near-interface V_O, a-Al₂O₃ on bixbyite In₂O₃(001), 0.1 Å from interface 1 in a-Al₂O₃, coordinated by 2 Al and 2 In by TASK (remark: one site in one model; shallow levels aren't counted; a nearby site is lower; a lower state of another sort isn't counted; includes a wider rearrangement of the stack; a lower structure may be missing) -> thermodynamically stable charge state q at E_F = E_v of bixbyite In₂O₃ 2 e, net charge of the most stable defect state when E_F coincides with E_C of bixbyite In₂O₃ 0.00 e